Simulation summary

formula; symmetry; functional; lowest optical phonon at the zone centre (negative if imaginary) [cm⁻¹]
AlGaAsSb; Pmc21, #26; PBEsol; 43.53
Ti3Ir2NiAl2Si; Amm2; SevenNet-l3i5 (machine-learned potential); 79.10